DFT results

We ran HSE on Sn on Si's site next to a vacancy of Si in diamond cubic Si (Fd-3m) (charge 0, spin 1, about D3d symmetry, nucleus: Si with 3 Si at 2.35 to 2.40 Å and 1 Sn at 2.86 Å, with the most spin, mean of 6 alike) (remark: the ground state is unsure; the isotropic part lacks core polarization) and found that its Fermi-contact hyperfine coupling a for silicon-29 is -73.0 MHz and its anisotropic part b of the silicon-29 hyperfine interaction (where A∥ = a + 2b) is -11.4 MHz.